With PBE0-D3(BJ)//ωB97X-D3(BJ), we obtain for the gas-phase dissociative electron attachment e⁻ + PH2(NHtBu) → PH2 + NHtBu⁻ (remark: not checked against measurements) a thermochemical threshold energy at 0 K of 2.34 eV.

With hybrid DFT (HSE06), we obtain for a Si dangling bond backed by two C and one N near the nitrided SiO2/4H-SiC(11-20) interface (0.7 Å into the 4H-SiC from interface 2, Fermi level at the VBM of 4H-SiC, against H2 molecules) (remark: one site in one model; not checked against measurements) a formation energy from the H-passivated site (charge +1) of 0.24 eV, a formation energy from the H-passivated site (charge 0) of 1.64 eV and a formation energy from the H-passivated site (charge -1) of 4.41 eV.